Simulation summary

the reaction cyclo[CH2CH2CH2CH2CH2CH]* → cyclo[CH2CH2CH2CH2CHCH]* + H* on Mo/Si-terminated tetragonal MoSi2(110)
functional: RPBE//rev-vdW-DF2
remark: the barrier may be too low, as DFT didn't follow the whole path
activation barrier from the adsorbed reactant: 0.78 eV